DFT results

DD-r2SCAN predicts that a H_i center in diamond-cubic germanium (μ_tot(q = 0) = 1 μB, μ_tot(q = -1) = 0 μB, q = 0 in a metastable atomic configuration) (remark: one charge is never the lowest (negative U)) has an acceptor ionization energy (0/1-) of 0.07 eV and a (0/1-) level's depth below the conduction band minimum of 0.64 eV.